the gas-phase dissociative ionization e⁻ + Mo(Me-amd) → Mo + Me-amd⁺ (rearranged) + 2 e⁻, Me-amd: N,N'-dimethylacetamidinato / ωB97M-V//ωB97X-D3(BJ) (remark: not checked against measurements) / thermodynamic threshold (T = 0 K): 10.87 eV
short-circuited Re(0001)/wurtzite Al₀.₆₇Sc₀.₃₃N(0001)/Re(0001) capacitor, ordered-alloy slab of 8 cation planes, minority cations forming zigzag chains, hcp Re strained to be commensurate with the slab, abrupt single-domain approximation / r²SCAN+rVV10 (remark: this method missed its lab check; includes any change in the interface's bonding) / electron barrier change ΔΦ_n upon polarization switching (away from the electrode minus toward it): -0.10 eV / thick-film-scaled ΔΦ_B for electrons (P away from electrode − P toward electrode): -0.09 eV / effective screening length λ: -0.004 Å
diamond cubic elemental silicon, tellurium–hydrogen complex (Te_{Si}–Hᵢ), charge +1, atom: Te with 4 Si at 2.59 to 3.08 Å, part of the defect / HSE06 ΔSCF on r²SCAN geometries (remark: such values missed their lab check, which had only other elements; one k-point can split like atoms by about 0.3 eV) / Te 3d XPS chemical shift vs. Te on the Si site (q = +2): -0.85 eV
yttrium tritelluride (Cmcm, No. 63), relaxed using the r2SCAN functional, a the shortest axis and b the longest / hybrid DFT (HSE06) (remark: without dispersion, so weakly bound layers or chains may lie too far apart) / ⟨v_F⟩: 17.1 ×10⁵ m/s
amorphous indium gallium zinc oxide with an atomic ratio of In:Ga:Zn = 4:2:3, O atom (bonded to 3 In and 1 Zn; 3.31 Å from the defect) at interstitial H (charge +1; as a hydroxyl; nearest metals In at 2.6 Å, In at 2.7 Å, Zn at 2.9 Å, In at 3.2 Å and In at 3.3 Å) / HSE06 on r²SCAN geometries (remark: such values missed their lab check; a learned potential made the glass) / ¹⁷O C_Q: 2.49 MHz
dissociation of an isolated HfH₃Cl molecule into HfH₂Cl and H⁻ upon capture of a free electron / PBE0-D3(BJ)//ωB97X-D3(BJ) (remark: not checked against measurements) / thermodynamic threshold (T = 0 K): 2.63 eV
In-doped Si (Fd-3m, 9.2×10²⁰ cm⁻³, 1.85 at.% substitutional In), periodically repeated neutral dopants, lattice constants fixed at the undoped r2SCAN values, no SOC / TASK on r²SCAN geometries (remark: the same calculation in HSE06 missed its lab check) / calculated hole-induced band gap change in the pristine host (jellium model, equal carrier density): 0.020 eV / optical effective mass for the same hole doping modelled by a uniform neutralising background instead of dopants: 0.339 m₀ / unscreened plasma frequency ħω_p (undoped host, same hole density, compensating jellium): 1.93 eV
a free-standing (112) film of 8 cation layers cut from tetragonal (P42/nmc) Hf0.5Zr0.5O2, indexed on a 3.6 × 3.6 × 5.2 Å cell, Hf and Zr in alternate planes, with 3 × (O replaced by NH) on each face per 37 Å² cell / PBEsol on r²SCAN+rVV10 geometries (remark: not checked against measurements; rough, as the bare film leaves this phase) / surface functionalization energy per O replaced by NH (from the bare film, reactant NH₃, byproduct H₂O, negative if downhill): 0.922 eV
α-As2Te3 (C2/m), interstitial Mg / r²SCAN+rVV10 (remark: the guest may have taken a host atom's site) / Bader charge of the Mg atom in charge state 0: 1.58 e
the reaction SiO* → O* + Si* on Ru(0001) / rev-vdW-DF2 / oxygen-silicon distance in the activated complex (bond being broken): 2.16 Å / absolute value of the transition-state imaginary frequency, frozen slab: 240 cm-1 / net adsorbate charge at the transition state from Bader analysis: -0.30 e / ZPE(TS) − ZPE(reactant state): -0.03 eV
wurtzite gallium mononitride, gallium-site vacancy (V_{Ga}), spin-polarized, total moment 1 μB at charge state -2 and 0 μB at charge state -3 / HISS (remark: such values missed their lab check) / full width at half maximum of the emission band at 0 K for electron capture at charge -2: 0.46 eV / full width at half maximum of the emission band at 0 K for hole capture at charge -3: 0.44 eV
dried amorphous SiO2, with strained, exposed Si and 1.4 free OH per nm², F atom (bonded to Si of the surface; level with the adsorbate-free surface's top heavy atom) of reacted F2 (split into 2 × F (on Si)), coverage 0.69 per nm² / HSE06 ΔSCF on r²SCAN+rVV10 geometries (remark: not checked against measurements; one small patch, and a learned potential made the glass; the surface is metastable, as it has a lower form; other products may be lower) / F 1s core-level shift with respect to F bound to another F in gaseous F₂: -4.47 eV
clean Ge(001)-(2×1), reaction Si2H6(g) → Si2H5* + H* (dissociative adsorption; Si2H5 goes to the Ge atom and H to the Si atom) at the two atoms of one dimer (bare Ge and bare Si), periodic surface cell, 2.56 nm² / transition-state theory on HSE06-D3(BJ)//r²SCAN+rVV10 (remark: r2SCAN+rVV10 missed its lab check on barriers) / log rate (base 10, s⁻¹ per free site) with the gas at 1 Torr as the initial state, at 300 °C: 4.3 / log rate (base 10, s⁻¹ per free site) with the gas at 1 Torr as the initial state, at 400 °C: 3.9 / log rate (base 10, s⁻¹ per free site) with the gas at 1 Torr as the initial state, at 500 °C: 3.6 / log10 of the rate constant in s⁻¹ from the adsorbed state at 300 °C: 8.8 / log10 of the rate constant in s⁻¹ from the adsorbed state at 400 °C: 9.3 / log10 of the rate constant in s⁻¹ from the adsorbed state at 500 °C: 9.6
pair of neutral Hf and Bi atoms in vacuum, lowest unrestricted SCF solution located / scalar-relativistic r²SCAN / ⟨S²⟩ value at R = 1 Å: 0.75 / ⟨S²⟩ value at R = 1.1 Å: 3.76 / ⟨S²⟩ value at R = 1.2 Å: 3.76 / ⟨S²⟩ value at R = 1.3 Å: 3.76 / ⟨S²⟩ value at R = 1.4 Å: 3.77 / ⟨S²⟩ value at R = 1.5 Å: 1.20
CH3CH2C(O)CHCHCCHCH adsorbed on Mo(110) / rev-vdW-DF2 (remark: this method missed its lab check) / formation energy referenced to gas-phase CH₄, H₂O and H₂: 4.59 eV
amorphous indium gallium zinc oxide with an atomic ratio of In:Ga:Zn = 1:3:2, Zn atom (neighbours O at 1.96, 2.00 and 2.03 Å; H at 1.66 Å; nearest metal Zn at 3.04 Å; 1.66 Å from the defect) at interstitial H (charge -1; as H on metal; nearest metals Zn at 1.7 Å, Zn at 1.7 Å, Ga at 2.8 Å, Ga at 3.0 Å and Ga at 3.4 Å) / LAK on r²SCAN geometries (remark: such values missed their lab check; a learned potential made the glass; usually not the lowest form at this charge) / nuclear quadrupole coupling constant C_Q of ⁶⁷Zn: 19.9 MHz / η_Q: 0.11
gas-phase dissociative ionization e⁻ + AlMe2(SiH3) → AlMe(SiH3)⁺ + CH3 + 2 e⁻ / ωB97M-V//ωB97X-D3(BJ) (remark: not checked against measurements) / thermodynamic threshold (T = 0 K): 9.59 eV
cobalt monosilicide (P2₁3, No. 198), V_Co-V_Si divacancy / RPBE (remark: the same calculation in r2SCAN missed its lab check on diffusion in compounds) / E_f,eff (300 °C, stoichiometric composition): 2.45 eV
Sb on W's site in free-standing monolayer 2H-WS2 / r²SCAN+rVV10 + spin-orbit coupling (remark: such values missed their lab check) / (+1/0) donor level above the valence band: -0.16 eV / (+1/0) donor level below the conduction band: 1.87 eV / (+1/0) transition level referenced to vacuum: -5.89 eV / (0/−1) acceptor level above the valence band: 0.75 eV / (0/−1) acceptor level below the conduction band: 0.96 eV / (0/-1) transition level referenced to vacuum: -4.98 eV
the gas-phase reaction TaF5(PMe3) → TaF5 + PMe3 / PBE0-D3(BJ) (remark: not checked against measurements) / bond dissociation enthalpy at 298 K: 122.3 kJ mol⁻¹ / molar reaction entropy Δ_rS_m at 298 K and 1 bar: 141 J/(mol K)
otherwise H-covered 4H-SiC(000-1), reaction PH2* → PH* + H* (decomposition of an adsorbed fragment; the group's H moves to a surface C atom that is two bonds from its site) at two neighbouring top atoms (C-PH2 and bare C), 0.98 nm² cell / transition-state theory on rev-vdW-DF2//r²SCAN+rVV10 (remark: r2SCAN+rVV10 missed its lab check on barriers) / log10[k(1100 °C)/s⁻¹]: 11.5 / log10[k(1350 °C)/s⁻¹]: 11.7 / log10[k(1600 °C)/s⁻¹]: 11.9
bare NiSi(010), in the setting Pnma, whose b is the shortest axis, surface Si atom (bonded to 4 Ni and Si, and to Cl of the adsorbate; 0.1 Å above the adsorbate-free surface's top heavy atom) beside reacted SiMeCl3 (split into CH3Cl2Si (on Ni and Si) and Cl (on Si)), coverage 0.89 per nm² / PBEsol ΔSCF on r²SCAN+rVV10 geometries (remark: its lab check passed, but had no case like this; the thin slab distorts; the surface is metastable, as it has a lower form; other products may be lower) / silicon 2p3/2 electron binding energy below the Fermi level after calibration against a single experimental peak: 100.03 eV / E_B(Si 2p3/2) − E_B(substrate Si 2p3/2): 0.26 eV
Cl atom loss from gaseous SiOCl to form SiO / B2GP-PLYP-D3(BJ)//ωB97X-D3(BJ) (remark: not checked against measurements) / 0 K bond dissociation energy: 1.83 eV
α-PbO₂ phase of TiO₂ with 4 silicon in place of titanium per 8 formula units, one quasi-random realization, no residual stress / DFT (LDA) (remark: the same calculation in r2SCAN+rVV10 missed its lab check; these methods wrongly put other TiO2 phases below rutile; the α-PbO2-type cell's phonons weren't tested) / total energy with respect to the rutile phase: -6.8 meV per formula unit
one rhodium atom on free-standing monolayer 1H-MoTe₂ with oxygen in place of one tellurium of the upper face / RPBE on r²SCAN+rVV10 geometries (remark: not checked against measurements; a trap on the path costs more to leave; from below, a trap on the path costs more to leave) / permeation barrier through the sheet from the upper side, relative to the adsorption site where the atom lands: 0.40 eV / out-of-plane diffusion barrier across the sheet from the bottom side, from the landing site: 0.70 eV
gas-phase reaction Al(Me-amd)(CH3)2 → Al(CH3)2 + Me-amd, Me-amd: N,N'-dimethylacetamidinate / a collision-limit estimate on ωB97M(2)//PBE0-D3(BJ) with Lindemann falloff (remark: not checked against measurements) / lg(k_upper / s⁻¹) at 300 °C, 100 Pa of N₂: -26.3
bare Ru(0001) versus methylated amorphous SiO2 (a model of SiOCH), with 2.8 Si-CH3 and 1.4 OH per nm², initial uptake of tricarbonyl(2,3-dimethylbutadiene)ruthenium after the inhibitor 3-hexyne (100 Pa; a layer with a one-molecule gap in each cell wherever it stays), precursor at 10 Pa / transition-state theory on rev-vdW-DF2//r²SCAN+rVV10 (no better than guessing on published processes) (remark: this method missed its lab check on sticking probabilities; first steps on ideal surfaces, not a film's selectivity; one patch of a glass that a learned potential made; the slab may have a lower form; this approach missed its lab check on selectivity; uptake on Ru(0001) is rough; uptake on SiOCH may be too low) / log10 of the uptake selectivity for Ru(0001) over SiOCH (ratio of rates) at 150 °C: -4.6
reactant complex of the gas-phase abstraction Ti(N(CH3)2)4 + CH3 → Ti(CH3NCH2)(N(CH3)2)3 + CH4, 2S+1 = 2 / PBE0-D3(BJ)//ωB97X-D3(BJ) (remark: not checked against measurements) / relative enthalpy ΔH at 298 K (isolated reactants taken as zero): -7.5 kJ mol⁻¹
amorphous indium gallium zinc oxide with an atomic ratio of In:Ga:Zn = 1:4:1, O atom (bonded to 2 In and 2 Ga at 1.90 to 2.39 Å), melt-quench model no. 1, without defects / HSE06 on r²SCAN geometries (remark: such values missed their lab check; a learned potential made the glass; the sign means little, as η is near 1) / ¹⁷O C_Q: 2.46 MHz
electron-impact ion-pair formation from gas-phase AlH₂I giving AlHI⁺ and H⁻ / B2GP-PLYP-D3(BJ)//ωB97X-D3(BJ) (remark: not checked against measurements) / thermodynamic threshold (T = 0 K): 9.96 eV
zinc-blende indium monoantimonide (F4̄3m, No. 216), phosphorus replacing indium (P_{In}), chemical potentials referenced to the elemental phases / r²SCAN+rVV10 with HSE06 band edges (remark: an unsure finite-size correction; a lower state may be missing; not checked against measurements) / formation energy with the Fermi level at midgap: 1.96 eV / preferred defect charge q with the electron chemical potential at mid-gap: 1 e
amorphous Ga-Zn oxide (Ga:Zn = 2:1), O atom (neighbours Ga at 1.91 Å (which has 3 O), Ga at 1.92 Å (4 O), Ga at 1.92 Å (4 O), Zn at 2.36 Å (4 O); 3.17 Å from the defect) at an O vacancy (charge +1; the missing O was bonded to 2 Ga and 1 Zn; nearest metals Zn at 1.6 Å, Ga at 1.7 Å, Ga at 2.7 Å, Ga at 3.2 Å and Ga at 3.5 Å) / LAK on r²SCAN geometries (remark: a learned potential made the glass; this form is never the stable one in HSE06) / s-orbital spin population in the atom's PAW sphere: 0.004 electrons / atomic p spin population (PAW sphere): 0.061 electrons